{"compound": "Co transport along the (11-23)/[1-100] symmetric tilt grain boundary in hexagonal close-packed Ru", "method": "RPBE", "remark": "the same calculation in r2SCAN missed its lab check; may depend on the cell's width", "diffusion barrier of the Co interstitial or interstitialcy along [11-2-2] [eV]": 1.31}